compound & system & theory & remark & theoretical change in the band gap on doping (between the host-like band edges) [eV] \\
\hline
Zn2SnO4 (P4122) with Ge on 12.5% of the Sn sites (1.5×10²¹ cm⁻³) & periodic array of neutral dopants, at the undoped r2SCAN lattice, no spin-orbit coupling & LAK on r2SCAN geometries & the same calculation in HSE06 missed its lab check & -0.033 \\